DFT results

Formula & Space group & Method & Result \\
\hline
ErRhSi & Pnma, no. 62 & r²SCAN & elastic stiffness constant C44 94.0 GPa; elastic stiffness constant C55 70.8 GPa; elastic stiffness constant C66 86.0 GPa \\
Cs₂Ni₃S₄ & Fmmm, no. 69 & r2SCAN shifted to the HSE06 gap & index of refraction for a-polarized light (589 nm) 2.61; refractive index along the b axis at 589 nm 2.59; c-axis refractive index at 589 nm 2.39 \\